α-Al2O3, V_Al-N_O associate, charge -1, spin 1/2, about C1 symmetry, nucleus: Al with 5 O at 1.82 to 2.02 Å and 1 N at 2.00 Å, 2.0 Å from the atom with the most spin | hybrid DFT (HSE06) (remark: the isotropic part lacks core polarization) | principal ²⁷Al hyperfine coupling of smallest magnitude -18.7 MHz | ²⁷Al principal hyperfine constant Aii (middle in magnitude) -22.6 MHz | largest-magnitude principal component of A(²⁷Al) -23.5 MHz
AlN, As_Al center, charge -3, spin 1/2, about C1 symmetry, nucleus: Al with 4 N at 1.81 to 1.90 Å, 3.22 Å from the atom with the most spin | hybrid DFT (HSE06) (remark: this charge is never the stable one; the isotropic part lacks core polarization) | principal ²⁷Al hyperfine coupling of smallest magnitude 28.5 MHz | ²⁷Al principal hyperfine constant Aii (middle in magnitude) 28.8 MHz | largest-magnitude principal component of A(²⁷Al) 34.1 MHz